Compound; Space group; Case; Theory; Result
tetragonal KFe₂As₂; No. 139; (101) surface, 3.6 Å film; PBEsol; "density of states within about 0.2 eV of the Fermi energy 0.630 states/eV per atom; degree of spin polarisation around EF -73.84 %; maximum local spin moment 2.070 Bohr magnetons"
Heusler LiPd2Ge; Fm-3m; (110) surface, 4.2 Å film; PBEsol; density of states within about 0.2 eV of the Fermi energy 0.418 states/eV per atom